optB88-vdW//rev-vdW-DF2 run on reaction Ru(cyclo[CCHCHCHCH])(Cp)* → Ru(Cp)* + cyclo[CCHCHCHCH]* on Ru(10-15) (remark: the same calculation in rev-vdW-DF2 missed its lab check) finished: transition-state energy relative to the adsorbed reactant = 0.70 eV
PBEsol run on single Mo atom adsorbed on a pseudomorphic Ru single layer on Mo(110) (remark: the same calculation in r2SCAN+rVV10 missed its lab check on metal adatoms; the added element's arrangement is assumed) finished: Ead, free-atom reference (negative for exothermic adsorption) = -6.247 eV